DFT results

Crystal, Symmetry, Case, Theory, Total magnetization of the cell [Bohr magnetons], Largest local magnetic moment (spin contribution) [Bohr magnetons]
geikielite (MgTiO3), R-3, "Mo substituting for Ti, 1 in 8", vdW-DF-cx, 2, 1.335